[r2SCAN+U] SnVO4 (Cmmm), at 300 K: frequency at 50% cumulative lattice thermal conductivity = 114 cm^-1, frequency at 90% cumulative lattice thermal conductivity = 276 cm^-1